Calculated properties

crystal & space group & theory & work of adhesion to sapphire(0001) by r2SCAN [J/m²] \\
\hline
Mn$_{2}$FeGe$_{3}$ & Cmmm, orthorhombic & r²SCAN & 1.73 \\